BaLaO5Ta (P2_1/c, #14) was studied in DFT (r2SCAN), where its energy of formation equals -3.45 eV per atom.
Within DFT (r2SCAN), IO6RuSr2 (Pmn2_1, #31) is found to have a largest atomic moment of 0.86 μB, a magnetisation of 0.00 T and a lead of parallel spins over the best other order of -3 meV per magnetic atom.
Within r²SCAN+rVV10, AlNi4PSe4 (P-3m1, #164) is found to have a density of 5.80 g/cm³, an energy above competing phases of 38 meV/atom and a cohesive energy of 4.31 eV/atom.
Within r²SCAN+rVV10, Ba2BiBr (R-3m, #166) is found to have a volume of 42.3 Å³ per atom.
Au2CuSe4Ti (Pm, #6) was studied in r²SCAN+rVV10, where its density equals 7.87 g/cm³, its energy above competing phases equals 44 meV/atom, its cohesive energy equals 3.95 eV/atom and its states at Fermi level equals 0.15 per eV per atom.
Measurements on Co (hcp, P63/mmc) find a shear modulus of 76.4 GPa. Measurements on Co (hexagonal, P63/mmc) find a Young's modulus of 209 GPa. Within DFT (r2SCAN), dhcp Co is found to have a shear modulus of 106 GPa and a Young's modulus of 274 GPa.
Co4Rh5Be3 (P4/mmm) was studied in DFT (r2SCAN), where its density equals 9.44 g/cm³, its energy above competing phases equals 15 meV/atom, its cohesive energy equals 5.10 eV/atom and its states at Fermi level equals 0.63 per eV per atom.
Within DFT (r2SCAN), O4Ru2Sr (Pnma, #62) is found to have a net moment of 0.00 μB per atom.